crystal	space group	theory	result
Cs2ScAgF6	Fm-3m, #225	PET-MAD-S 1.6 (machine-learned potential)	volume 18.1 Å³ per atom
Nb7Cu	I4/mmm, #139	vdW-DF3-opt1	density of states within about 0.2 eV of the Fermi level 1.036 states/eV per atom